Simulation summary

r²SCAN on r²SCAN+rVV10 geometries run on clean (0001)-oriented α-Al2O3 surface, intact adsorbed CH2F2, coverage 0.73 per nm² finished: adsorbate-induced vacuum level shift relative to the adsorbate-free surface = -0.09 eV